## HfS₃(001) [P2₁/m] on top of MgSe₂(110) [Pa3̄]
r²SCAN+rVV10 with HSE06 band edges results
barrier height for holes going from HfS₃ to MgSe₂: -1.07 eV
barrier height for electrons going from MgSe₂ to HfS₃: -1.80 eV

## AlGaAs₂(112) [P4̄m2] [zincblende (110)] on top of ErAuSn(110) [F4̄3m]
r²SCAN+rVV10 with HSE06 band edges results
remark: 4f levels left out
barrier height for holes going from AlGaAs₂ to ErAuSn: -1.08 eV
barrier height for electrons going from ErAuSn to AlGaAs₂: 0.640 eV